DFT results

According to LDA, YSi2 (P6/mmm) (+2.25% shear strain between [1-100] and [11-20]) has a density of electronic states g(E) within roughly 0.2 eV on either side of the Fermi level of 0.581 states/eV per atom and a Fermi-surface average of vF of 6.814 10⁵ m/s.

At the vdW-DF2 level, orthorhombic Al₂Fe₃Mn (#65) shows a density of electronic states g(E) within roughly 0.2 eV on either side of the Fermi level of 1.006 states/eV per atom, a spin polarisation of the electronic states near the Fermi level of 39.32 % and a maximum spin magnetic moment on a single atom of 1.506 Bohr magnetons.

According to r²SCAN, tetragonal GaIn₂Mg (#119) has a density of electronic states g(E) within roughly 0.2 eV on either side of the Fermi level of 0.355 states/eV per atom and a Fermi-surface average of vF of 13.12 10⁵ m/s.

At the AM05 level, NbCu7 (Fm-3m) shows a density of electronic states g(E) within roughly 0.2 eV on either side of the Fermi level of 0.700 states/eV per atom, a spin polarisation of the electronic states near the Fermi level of 22.12 % and a maximum spin magnetic moment on a single atom of 0.969 Bohr magnetons.

According to r²SCAN, YLuSb (P4/nmm) (on the lattice of YScSb) has a density of electronic states g(E) within roughly 0.2 eV on either side of the Fermi level of 0.661 states/eV per atom, a polycrystalline shear modulus in the Voigt-Reuss-Hill approximation of 48.45 GPa, a modulus of elasticity (Hill average) of 122.8 GPa, a C11 of 132.0 GPa, a C12 of 71.84 GPa and a C13 of 48.20 GPa.

At the PBEsol+SOC level, HfMnCoPt (Pmmm) (on the lattice of VMnCoPt) shows a density of electronic states g(E) within roughly 0.2 eV on either side of the Fermi level of 0.811 states/eV per atom, a maximum spin magnetic moment on a single atom of 1.769 Bohr magnetons and a max. abs. orbital moment on a single atom of 0.050 Bohr magnetons.

According to r²SCAN, trigonal IrNiCo (#156) has a density of electronic states g(E) within roughly 0.2 eV on either side of the Fermi level of 0.930 states/eV per atom, a Fermi-surface average of vF of 3.661 10⁵ m/s, a spin polarisation of the electronic states near the Fermi level of -49.20 % and a maximum spin magnetic moment on a single atom of 2.041 Bohr magnetons.

At the LDA level, trigonal NiPt₂PdGe₂ (#156) shows a density of electronic states g(E) within roughly 0.2 eV on either side of the Fermi level of 0.377 states/eV per atom.

According to HSE, tetragonal GaNi₅P (#123) has a density of electronic states g(E) within roughly 0.2 eV on either side of the Fermi level of 0.098 states/eV per atom.

According to HSEsol, tetragonal BiY₄S₃ (#139) has a density of electronic states g(E) within roughly 0.2 eV on either side of the Fermi level of 0.350 states/eV per atom, a polycrystalline shear modulus in the Voigt-Reuss-Hill approximation of 45.48 GPa, a modulus of elasticity (Hill average) of 116.6 GPa, a C11 of 211.4 GPa, a C12 of 26.01 GPa and a C13 of 22.89 GPa.

At the GGA-PBEsol level, orthorhombic CuMnLa₂Si₄ (#38) shows a density of electronic states g(E) within roughly 0.2 eV on either side of the Fermi level of 0.651 states/eV per atom, a spin polarisation of the electronic states near the Fermi level of -39.29 % and a maximum spin magnetic moment on a single atom of 2.055 Bohr magnetons.

At the LDA level, a sheet of ReWSeS₃ shows a density of electronic states g(E) within roughly 0.2 eV on either side of the Fermi level of 0.509 states/eV per atom.